Simulation summary

Compound & System & Functional & Remark & Result \\
\hline
the gas-phase reaction Nb(CH3)3Cl2 → Nb(CH2)(CH3)Cl2 + CH4 & - & PBE0-D3(BJ) & the same calculation in ωB97M-V missed its lab check on main-group barriers & activation enthalpy at 298 K (one step) 140.4 kJ/mol; activation entropy at 298 K and 1 bar (one step) -2 J/(mol K) \\
gas-phase silylation Al(CH3CH(CH3)O)(CH3)2 + Si2H6 → Al(SiH3)(CH3)2 + SiH3OCH(CH3)2 & - & ωB97M-V//ωB97X-D3(BJ) & not checked against measurements; the saddle lies below the separated products & activation enthalpy at 298 K (from separated reactants, singlet path) 39.8 kJ/mol \\
gas-phase reaction ZnF2 + NH3 → ZnF(NH2) + HF & - & ωB97M-V//PBE0-D3(BJ) & not checked against measurements; the saddle lies below the separated products; the reactants first form a complex; the barrier from the reactants' complex may be much higher & activation enthalpy at 298 K (one step, from separated reactants) -9.2 kJ/mol; Gibbs energy of activation at 298 K and 1 bar (one step, from separated reactants) 29 kJ/mol; Gibbs energy of activation at 500 K and 1 bar (one step, from separated reactants) 56 kJ/mol; Gibbs energy of activation at 700 K and 1 bar (one step, from separated reactants) 82 kJ/mol \\
gas-phase reaction MoOF4 + Si(OH)(OSiH3)3 → MoO(OSi(OSiH3)3)F3 + HF & second reactant: a molecular model of a lone silanol; surface modeled: silica & r2SCAN-D4//ωB97X-D3(BJ) & not checked against measurements & activation enthalpy at 298 K (from separated reactants, singlet path) 1.0 kJ/mol \\
gas-phase reaction InH2(nPr) → InH3 + propene & - & ωB97M(2)//PBE0-D3(BJ) & not checked against measurements & activation enthalpy at 298 K (one step) 135.5 kJ/mol \\
formation of Ta(N(CH3)2)F4 and SiH3F from TaF5 and SiH3N(CH3)2 by gas-phase ligand exchange & - & r2SCAN-D4//ωB97X-D3(BJ) & not checked against measurements & activation enthalpy at 298 K (from separated reactants, singlet path) -24.4 kJ/mol \\
the gas-phase protolysis TiCl4 + HN(CH3)2 → Ti(N(CH3)2)Cl3 + HCl & - & PBE0-D3(BJ)//ωB97X-D3(BJ) & the same calculation in ωB97M-V missed its lab check on activation energies & activation enthalpy at 298 K (from separated reactants, singlet path) 35.2 kJ/mol \\
gas-phase addition of HI to MoO2Br2 to form MoO(OH)Br2I & - & ωB97M-V//ωB97X-D3(BJ) & not checked against measurements; part of the path wasn't followed, so the barrier may be higher & activation enthalpy at 298 K (from separated reactants, singlet path) 68.1 kJ/mol \\